Computed values

Calculations on thermal ALD of Ni2Si on Ni-terminated δ-Ni2Si(100) (axes b < a < c) from Ni(tmeda)Cl2, then SiH3CH3 (doses: 10 Pa for 2 s then 100 Pa for 10 s, with 5 s purges, tmeda: tetramethylethylenediamine) with a mean-field microkinetic model on optB88-vdW//rev-vdW-DF2 (worse than guessing on published processes) (remark: this model missed its lab check; growth from the precursor alone may be false; the model has no sink for the precursor's carbon, so any that stays limits growth; some by-products' volatility is assumed; saturation is unsure, as dense layers rebuild the surface; self-limited growth, off the film's composition; the amount may depend on the film's assumed reach) yield a net areal density of Ni atoms added per cycle at 100 °C of 21 atoms/nm² and a net areal density of Si atoms added per cycle at 100 °C of 42 atoms/nm².
Calculations on a free-standing (110) film of 8 cation layers cut from monoclinic (P21/c) HfO2 (with 3 × (O replaced by NH) on each face per 38 Å² cell) with HSE06 on r2SCAN+rVV10 geometries (remark: not checked against measurements) yield an E_surf (mean of both faces, relative to the crystal and free NH3 and H2O at 0 K) of 2.9 J/m2, an E − E_ref (ref.: bulk monoclinic P21/c with isolated NH3 and H2O at 0 K) of 862.3 meV per cation and a reaction energy relative to the bare film per O replaced by NH, with NH3 consumed and H2O released (negative if favorable) of 1.110 eV.
Calculations on the reaction O-AlMe(OiPr)* + H2O → O-Al(OH)(OiPr)* + CH4 (co-reactant's ligand exchange; following O-H* + AlMe2(OiPr) → O-AlMe(OiPr)* + CH4; the grafted Al is bonded to one O and one OH of the surface) on hydroxylated α-Al2O3 substrate, (0001) face, bridging OH site density 15.3 nm⁻² (1.37 nm² surface cell) with HSE06-D3(BJ)//r2SCAN+rVV10 (remark: not checked against measurements) yield an adsorption energy before reaction, E(adsorbed) − E(separated) of -0.78 eV, a reaction energy from separated reactants to separated products of -1.44 eV, an E_rxn with the gaseous product still adsorbed, relative to the separated reactants of -1.70 eV and an energy of desorption of the gaseous product of 0.26 eV.
Calculations on a twin boundary parallel to (-311) in β-phase Ga2O3 with DFT-r2SCAN (remark: not checked against measurements) yield an ideal work of separation of 2.56 J/m2.